Simulation summary

With RPA, on RPBE's structures, we obtain for the (01$\bar{1}$2) surface of Sc$_3$Ti$_4$WN$_8$ (space group No. 166) (sites: 2) a RPA adsorption energy of CO of -1.31 eV.